At the r2SCAN meta-GGA level, Li4Ta3NbO12 in No. 146 shows a lattice thermal conductivity κa at 300 K from r2SCAN BTE calculations of 4.28 W/mK, a κ_lat,b (300 K, BTE, r2SCAN) of 4.28 W/mK, a c-axis κ_lat at 300 K from first-principles Boltzmann transport (r²SCAN) of 5.19 W/mK, a cutoff MFP giving half of the total lattice thermal conductivity at 300 K by the BTE with the r2SCAN meta-GGA of 23.6 nm, a κL (avg., isotopically pure, 300 K, r2SCAN-BTE) of 4.60 W/mK and a four-phonon contribution to the total scattering rate of heat-carrying phonons at 300 K (BTE, r2SCAN) of 6.2 %.